First-principles data

DFT-PBEsol run on Cr-Ga compound CrGa (Cmcm) finished: min. optical phonon freq. at Γ (imag. as negative) = 55.21 1/cm